DFT results

PBEsol gives PdNiCuSn [#47] (strained +2.4% in shear between [001] and [010]) a density of states within about 0.2 eV of the Fermi level of 0.434 states/eV per atom, a mean Fermi velocity of 5.838 10⁵ m/s, an energy relative to the unstrained cell of 1.398 meV/atom and a shear stress of 1.430 GPa.